Calculations on an O atom (bonded to 1 In and 2 Ga; to 1 In, 2 Ga and 1 Zn without the defect; 2.86 Å from the defect) at interstitial H (charge +1; as a hydroxyl; nearest metals Ga at 2.3 Å, Zn at 2.6 Å, In at 2.8 Å, In at 2.9 Å and In at 3.0 Å) in amorphous InGaZnO4 with r2SCAN (remark: such values missed their lab check; a learned potential made the glass; includes a lasting rearrangement of the glass) yield a ¹⁷O C_Q of 4.39 MHz and an EFG tensor asymmetry of 0.49.